Computed values

We ran DFT (r2SCAN) on a neutral La-on-Pd antisite defect (LaPd) in LaPd2Ge2 (space group I4/mmm) (supercell of 25 atoms) and found that its mean density of states in a window of roughly ±0.4 eV centred on EF is 0.430 states/eV per atom.

When the (100) surface of TiMn2Sn (space group Ama2) (6.6 Å film) is calculated with DFT (PBEsol), the mean density of states in a window of roughly ±0.2 eV centred on EF is 1.085 states/eV per atom, the electron spin polarization in an energy window around EF is -11.60 % and the maximum atom-resolved spin moment is 2.477 μ_B.

When a nanosheet of ordered Zr0.5Ti0.5Te2 (space group P2/m) (1-layer-thick film) is calculated with DFT-LDA (remark: doubtful: it includes the strain energy of another functional's geometry), the E_form is -0.70 eV per atom.

We ran DFT-LDA on a nanosheet of PbSe (space group Cmcm) (2-layer) and found that its ionization potential is 4.57 eV.

When the (11-20) surface of HfZr (space group P-6m2) (11.1 Å film) is calculated with DFT (PBEsol), the vacuum work function is 3.16 eV.

We ran MACE-MPA-0 (machine-learned potential) on HfSiO4 (space group P21/m) and found that its E_form is -3.16 eV per atom. When HfSiO4 (hafnon (zircon structure), I41/amd) is measured, the formation enthalpy is -2050.6 kJ/mol (298 K, drop solution calorimetry).

We ran SevenNet-0 (machine-learned potential) on HfTaTi2O8 (space group C2/m) and found that its E_form is -3.11 eV per atom.

When a film, in (001) orientation, of Pd (thickness t ≈ 10 Å) is calculated with PBE+SOC, the vacuum work function is 5.06 eV.

We ran PBE+D3(BJ) on zinc-blende GaSb (space group F-43m) and found that its mean atomic volume is 28.8 Å³ per atom.

We ran DFT (PBEsol) on the (10-10) surface plane of Ta5NbN6 (space group P-62m) (9.0-Å-thick slab) and found that its mean density of states in a window of roughly ±0.2 eV centred on EF is 0.460 states/eV per atom.

We ran AM05 on the (100) surface plane of ordered W0.5Mo0.5Si2 (space group C2/m) (11.7-Å-thick slab) (remark: doubtful: it includes the strain energy of another functional's geometry) and found that its surface energy per unit area is 2.87 J/m2.

When a neutral Hf vacancy in HfZrO4 (space group Cmmm) (24-atom cell) is calculated with RPBE (remark: doubtful), the total spin magnetic moment of the cell is 3.998 μ_B.